{"formula": "2H-germanium", "case": "neutral fluorine interstitial defect (Fᵢ), 48-atom cell, from the pure elements", "xc": "vdW-DF-cx", "remark": "doubtful: it includes the strain energy of another functional's geometry", "formation enthalpy [eV]": -2.57}
{"formula": "GeSi₃O₈", "sg": "Cmmm", "case": "neutral silicon vacancy (V_Si) (site 1 of 2), 24-atom cell, from the pure elements", "xc": "DFT-r2SCAN", "formation enthalpy [eV]": 14.99}
{"formula": "Zr4CN3", "sg": "Pmmm", "case": "neutral N interstitial, 32-atom cell, from the pure elements", "xc": "DFT-PBEsol", "remark": "doubtful: it includes the strain energy of another functional's geometry", "formation enthalpy [eV]": 2.03}
{"formula": "HfTi3O8", "sg": "C222", "case": "neutral O vacancy (site 2 of 3), 36-atom cell, from the pure elements", "xc": "DFT-r2SCAN", "formation enthalpy [eV]": 5.46}
{"formula": "MgZn3O4", "sg": "P3m1", "case": "neutral Zn vacancy (site 2 of 3), 32-atom cell, from the pure elements", "xc": "MACE-MPA-0 (machine-learned potential)", "formation enthalpy [eV]": 4.52}
{"formula": "Cu3PSe4", "sg": "Pmn21", "case": "neutral P vacancy, 32-atom cell, from the pure elements", "xc": "DFT-PBEsol", "formation enthalpy [eV]": 1.75}
{"formula": "ferroelectric orthorhombic hafnium oxide", "case": "neutral interstitial oxygen (Oᵢ), 24-atom cell, Hf-rich", "xc": "SevenNet-l3i5+D3(BJ) (machine-learned potential)", "formation enthalpy [eV]": 7.64}
{"formula": "Sb2SeTe2", "sg": "R3m", "case": "neutral Te interstitial, 35-atom cell, from the pure elements", "xc": "revPBE", "remark": "doubtful: it includes the strain energy of another functional's geometry", "formation enthalpy [eV]": 3.30}
{"formula": "TiNb2TaC4", "sg": "P2/m", "case": "neutral Ta vacancy, 32-atom cell, from the pure elements", "xc": "DFT-PBE", "formation enthalpy [eV]": 5.35}
{"formula": "HfZr₂TaS₈", "case": "neutral zirconium vacancy (V_Zr) (site 1 of 2) in a sheet, 24-atom cell, from the pure elements", "xc": "DFT-PBE", "remark": "doubtful: it includes the strain energy of another functional's geometry", "formation enthalpy [eV]": 6.60}
{"formula": "TaMoCo₆", "sg": "P4/mmm", "case": "neutral cobalt vacancy (V_Co) (next to 8 Co and 4 Mo), 32-atom cell, from the pure elements", "xc": "DFT-PBE", "formation enthalpy [eV]": 2.14}
{"formula": "In4Al3P5As2", "sg": "Cm", "case": "neutral P-on-As antisite (next to 1 Al and 3 In), 42-atom cell, from the pure elements", "xc": "revPBE", "remark": "doubtful: it includes the strain energy of another functional's geometry", "formation enthalpy [eV]": -0.34}
{"formula": "Y₂InN₃", "sg": "P3̄m1", "case": "neutral yttrium on the indium site (Y_In), 24-atom cell, from the pure elements", "xc": "WC", "remark": "doubtful: it includes the strain energy of another functional's geometry", "formation enthalpy [eV]": -3.87}
{"formula": "Ga₃PAsSb", "sg": "P3m1", "case": "neutral arsenic on the gallium site (As_Ga) (next to 3 P and 1 Sb), 24-atom cell, from the pure elements", "xc": "DFT (LDA)", "formation enthalpy [eV]": 1.84}
{"formula": "rutile titanium dioxide", "case": "neutral hydrogen interstitial defect (Hᵢ), 24-atom cell, Ti-rich", "xc": "r2SCAN+rVV10", "remark": "doubtful: it includes the strain energy of another functional's geometry", "formation enthalpy [eV]": 0.39}
{"formula": "NbWSe₄", "sg": "P6̄m2", "case": "neutral tungsten vacancy (V_W), 24-atom cell, from the pure elements", "xc": "r2SCAN+rVV10", "formation enthalpy [eV]": 4.82}
{"formula": "Sn₄Ge₂Se₃Te₃", "sg": "Pm", "case": "neutral germanium vacancy (V_Ge) (next to 1 Se and 5 Te), 24-atom cell, from the pure elements", "xc": "MACE-MPA-0 (machine-learned potential)", "formation enthalpy [eV]": 0.13}
{"formula": "InGaSe₂", "sg": "P6̄m2", "case": "neutral fluorine interstitial defect (Fᵢ), 32-atom cell, from the pure elements", "xc": "DFT (LDA)", "formation enthalpy [eV]": -2.63}
{"formula": "BiSbSe₂Te", "case": "neutral selenium vacancy (V_Se) (next to 2 Bi and 1 Sb) in a sheet, 20-atom cell, from the pure elements", "xc": "PET-OMAD-S (machine-learned potential)", "formation enthalpy [eV]": 1.31}
{"formula": "silica", "sg": "P1̄", "case": "neutral oxygen vacancy (V_O) (site 2 of 3), 36-atom cell, O-rich", "xc": "AM05", "remark": "doubtful: it includes the strain energy of another functional's geometry", "formation enthalpy [eV]": 4.98}
{"formula": "Al₂B₃N₅", "sg": "Cm", "case": "neutral nitrogen vacancy (V_N) (site 1 of 5), 30-atom cell, from the pure elements", "xc": "PET-OMat-S (machine-learned potential)", "formation enthalpy [eV]": 4.32}
{"formula": "In3AsSb2", "sg": "P3m1", "case": "neutral In vacancy (next to 4 Sb), 24-atom cell, from the pure elements", "xc": "DFT-PBEsol", "formation enthalpy [eV]": 2.15}
{"formula": "Ge₂SSe", "sg": "Pmn2₁", "case": "neutral sulfur on the selenium site (S_Se), 32-atom cell, from the pure elements", "xc": "PET-OMat-S (machine-learned potential)", "remark": "doubtful: it includes the strain energy of another functional's geometry", "formation enthalpy [eV]": -0.11}
{"formula": "GeIn₂Te₄", "case": "neutral tellurium vacancy (V_Te) (6-fold site) in a sheet, 28-atom cell, from the pure elements", "xc": "DFT (LDA)", "remark": "doubtful: it includes the strain energy of another functional's geometry", "formation enthalpy [eV]": 1.34}